Computed values

Q: What does TASK give for an O_N center (site 2 of 4) in Al5Ga2N7 (#44) (x_O = 7.14%)?
A: The net spin moment of the cell is 1 μB and the largest spin moment on one atom is 0.033 μB.

Q: What does DFT-PBEsol give for a P_Te center (site 1 of 2) in ZrAg2RbCsTe4 (#3) (site fraction 1/16) (remark: doubtful: the moment doesn't fit the electron count, so bands are partly filled on this k-mesh)?
A: The net spin moment of the cell is 0.725 μB and the largest spin moment on one atom is 0.177 μB.

Q: What does HLE16 give for In substituting for Sn in PbSnO3 (R-3c) (1 in 6)?
A: The net spin moment of the cell is 1 μB and the largest spin moment on one atom is 0.143 μB.

Task: estimate the vdW-DF-cx result for a neutral Vac_Cl center in Cs2TeCl4Br2 (#139) (supercell size: 36 atoms).
Answer: net spin moment of the cell 1 μB and largest spin moment on one atom 0.521 μB